Compound; Case; Functional; Remark; Electron affinity χ [eV]
SnBiInTe4; sheet, +1.5% biaxial strain in its plane; HSE06@PBE; doubtful; 4.49
SnI2; sheet; vdW-DF-cx; -; 3.46
InGa5Te6; 2D form; DFT (PBEsol); -; 3.59
GaS; sheet; DFT (PBEsol); -; 3.84
arsenic(III) selenide; 2D form; r2SCAN meta-GGA; -; 4.51
ordered PbS0.75Se0.25; 2D form; DFT-LDA; doubtful; 3.66
FeGa2S4; sheet; rSCAN; not the ground state; 3.99
BiSbTe3; 2D form; r2SCAN meta-GGA; -; 4.39
CdF2; sheet; DFT (PBE); -; 4.94
germanium carbide; 2D form, +0.8% uniaxial strain along a shortest lattice vector; DFT (PBEsol); -; 2.85
GdYBr6; 2D form; DFT (PBE); -; 5.21
molybdenum(IV) telluride; 2D form; DFT (PBEsol); -; 3.67
ZnSnBr6; 2D form, +1% biaxial strain in its plane; PW91; -; 5.24
ordered Cd0.5Zn0.5I2; 2D form; rSCAN; -; 3.98
SnGeSb4Te8; 2D form, +2% uniaxial strain along a shortest lattice vector; DFT (PBE); -; 4.37
HfSn2SSe5; 2D form, +1% uniaxial strain along a shortest lattice vector, other dimensions held; DFT (PBE); doubtful; 5.64
MgP2SnS6; 2D form; r2SCAN meta-GGA; -; 3.76
Sn3S4Se2; 2D form, +1.5% biaxial strain in its plane; HSE06@PBE; doubtful; 4.91
HfZrS4; sheet, +1.5% biaxial strain in its plane; PBE0@PBE; -; 4.34
PtSe2; sheet, +4% uniaxial strain in its plane, at right angles to a shortest lattice vector; HSE06@PBE; -; 4.29
ordered SnS0.5Se0.5; 2D form; rev-vdW-DF2; -; 3.58
antimony(III) iodide; 2D form; PW91; -; 3.88
Bi2Sb4Te9; 2D form; r2SCAN meta-GGA; -; 4.29
ordered WS1.5Se0.5; 2D form, +1.5% uniaxial strain along a shortest lattice vector, other dimensions held; DFT-LDA; doubtful; 3.87
HfTiAs2Br2; sheet, +2% biaxial strain in its plane; LAK; doubtful; 3.80
WTeSe; 2D form; HSE03; -; 3.27
ordered As2Se1.5S1.5; 2D form; r2SCAN meta-GGA; doubtful; 3.62
BiAsSe2Te; sheet; DFT-LDA; doubtful; 5.29
CrPSe4; 2D form, +3% biaxial strain in its plane; DFT (PBEsol); -; 5.22
potassium iodide; 2D form, on the lattice of TlI; PW91; -; 1.86
antimony(III) selenide; 2D form; HSE06@PBE; -; 4.63
ordered W0.5Mo0.5S2; 2D form; HSE06 hybrid DFT; -; 3.83